Calculated properties

1. tetragonal Pb2TiSnO6 (space group No. 123), external pressure of 12 GPa: DFT-PBEsol cell parameter a 5.536 angstrom, cell length c 3.933 angstrom, calculated density 9.325 g/cm3, nearest-neighbor distance averaged over all atoms 2.097 angstrom, minimum distance from O to its nearest neighbors 1.907 angstrom, longest center-to-vertex distance in the O coordination polyhedron 2.007 angstrom